First-principles data

With PET-OMat-S (machine-learned potential), we obtain for HfSiN$_2$ [P4/mmm, no. 123] a G$_{Hill}$ of 65.00 GPa, a Young's modulus (Voigt–Reuss–Hill average) of 175.2 GPa, a single-crystal elastic constant C11 of 336.9 GPa, a single-crystal elastic constant C12 of 135.4 GPa, a single-crystal elastic constant C13 of 102.8 GPa and a single-crystal elastic constant C33 of 367.6 GPa. With MACE-MPA-0 (machine-learned potential), we obtain for AuCr$_2$GaO$_4$ [C2/m, no. 12] (remark: not the ground state) a G$_{Hill}$ of 40.05 GPa and a Young's modulus (Voigt–Reuss–Hill average) of 106.6 GPa. Calculations on diindium pentatelluride [I4/m, no. 87] with PET-OMat-S+D3(BJ) (machine-learned potential) yield a G$_{Hill}$ of 16.03 GPa, a Young's modulus (Voigt–Reuss–Hill average) of 39.43 GPa, a single-crystal elastic constant C11 of 48.16 GPa, a single-crystal elastic constant C12 of 8.77 GPa, a single-crystal elastic constant C13 of 11.76 GPa and a single-crystal elastic constant C33 of 60.08 GPa. Calculations on TiWCN [R3m, no. 160] with PET-MAD-S 1.6 (machine-learned potential) yield a G$_{Hill}$ of 137.3 GPa, a Young's modulus (Voigt–Reuss–Hill average) of 350.6 GPa, a single-crystal elastic constant C11 of 421.4 GPa, a single-crystal elastic constant C12 of 155.9 GPa, a single-crystal elastic constant C13 of 193.8 GPa and a single-crystal elastic constant C33 of 435.8 GPa. Calculations on WMo$_3$S$_6$Te$_2$ [Imm2, no. 44] with PET-OMAD-S+D3(BJ) (machine-learned potential) yield a G$_{Hill}$ of 46.10 GPa, a Young's modulus (Voigt–Reuss–Hill average) of 114.1 GPa and a Voigt-Reuss-Hill Poisson ratio ν$_{VRH}$ of 0.238. With PET-OMAD-S (machine-learned potential), we obtain for TaTiN2 [P-6m2] a G$_{Hill}$ of 176.4 GPa, a Young's modulus (Voigt–Reuss–Hill average) of 436.8 GPa, a single-crystal elastic constant C11 of 517.1 GPa, a single-crystal elastic constant C12 of 137.1 GPa, a single-crystal elastic constant C13 of 135.5 GPa and a single-crystal elastic constant C33 of 663.8 GPa. Calculations on TiMo$_3$ [R-3m, no. 166] with MACE-MPA-0 (machine-learned potential) yield a G$_{Hill}$ of 85.05 GPa, a Young's modulus (Voigt–Reuss–Hill average) of 229.0 GPa, a single-crystal elastic constant C11 of 362.6 GPa, a single-crystal elastic constant C12 of 192.4 GPa, a single-crystal elastic constant C13 of 199.4 GPa and a single-crystal elastic constant C33 of 331.9 GPa. With EAM (force field), we obtain for TiCu [R-3m, no. 166] (remark: doubtful: it relaxed to a cell whose proportions differ from the given one's by over 8%) a G$_{Hill}$ of 29.02 GPa, a Young's modulus (Voigt–Reuss–Hill average) of 78.63 GPa, a single-crystal elastic constant C11 of 159.9 GPa, a single-crystal elastic constant C12 of 71.03 GPa, a single-crystal elastic constant C13 of 51.76 GPa and a single-crystal elastic constant C33 of 147.4 GPa. When TiCu (amorphous) is measured, the Young's modulus is 100 GPa.